First-principles data

Task: estimate the HISS result for Mn8P2Sb5As in Cm.
Answer: calculated bandgap 0.00 eV